With a learned potential, on a structure that the potential relaxed and DFT didn't, we obtain for AlNi$_3$Tm$_2$ [P6$_3$/mmc, hexagonal] a V$_{MLIP}$ (MLIP-relaxed geometry, not DFT-relaxed) of 15.70 Å3/atom, a MLFF formation energy E$_{form}$ of the MLFF-optimised structure without DFT re-optimisation of -0.544 eV per atom and a MLIP energy above competing phases (MLIP-relaxed structure, no DFT relaxation) of 13 meV atom⁻¹. Calculations on BeBaO$_2$ [I$\bar{4}$2d, tetragonal] with a learned potential, on a structure that the potential relaxed and DFT didn't yield a V$_{MLIP}$ (MLIP-relaxed geometry, not DFT-relaxed) of 12.41 Å3/atom, a MLFF formation energy E$_{form}$ of the MLFF-optimised structure without DFT re-optimisation of -2.843 eV per atom and a MLIP energy above competing phases (MLIP-relaxed structure, no DFT relaxation) of 186 meV atom⁻¹.